DFT results

Compound	Space group	Theory	Result
LaNi2Ag3	P6/mmm	r2SCAN	La 5d electron count per atom (filled states) 2.3; occupied La 5d band center relative to the Fermi level -2.49 eV; La 4f electron count per atom (filled states) 0.2; occupied La 4f band center relative to the Fermi level -1.65 eV; Ni 3d electron count per atom (filled states) 9.0; occupied Ni 3d band center relative to the Fermi level -1.19 eV
CsK2CoH6	R-3	r2SCAN	electric field gradient V_zz at H 1.15 ×10²¹ V/m²; EFG asymmetry parameter η at the H site 0.03; H quadrupolar coupling magnitude 0.079 MHz; highest NQR transition frequency for H 0.060 MHz